Simulation summary

HSEsol predicts that orthorhombic ScZnSn in Pnma has a density of states within about 0.4 eV of the Fermi level of 0.421 states/eV per atom.